Computed values

Q: What does rev-vdW-DF2 give for solid Sn(C8H16NS2)2(C6H5)2 (C8H16NS2 has SMILES CCCCCCN(C)C(=S)[S-], C6H5 has SMILES [c-]1ccccc1) (molecular crystal, space group C2/c, 6 formula units per primitive cell)?
A: The ⟨Sn–S⟩ is 2.557 Å, the ⟨Sn–C⟩ is 2.153 Å, the closest intermolecular C···H contact is 2.56 Å, the closest intermolecular S···H contact is 2.71 Å and the shortest intermolecular H···H distance is 2.16 Å.